| Compound | System | Functional | Remark | BE(Pt 4f7/2) relative to the Fermi edge with single-line experimental calibration [eV] | XPS chemical shift of Pt 4f7/2 from the substrate component [eV] | Initial-state component of the Pt 4f7/2 binding energy shift with respect to the substrate line [eV] | ΔBE_final(Pt 4f7/2) vs. substrate peak [eV] |
|---|---|---|---|---|---|---|---|
| Pt(111), with a quarter layer of O in fcc hollows (2×2) | Pt atom (in C9H15Pt; bonded to 8 C) of the adsorbed product of the step Pt(MeCp)Me3 → C9H15Pt* + H* (Pt(MeCp)Me3 dissociates at a C-H bond of the ring's methyl), coverage 0.94 per nm² | r2SCAN ΔSCF on r2SCAN+rVV10 geometries | its lab check passed, but had no case like this; the program warned about the relaxation's electronic state; the product may have lower forms; less sure for a transition metal in a compound | 73.08 | 2.02 | 0.72 | 1.30 |